formula	case	method	remark	molecular adsorption energy (negative if bound) [eV]
bare iridium(111)	MoOCl4 adsorbed, 1.02 nm² surface unit cell	optB88-vdW//r2SCAN+rVV10	not checked against measurements; a lower, reacted state exists; the adsorbed molecule has a nearly broken bond	-2.71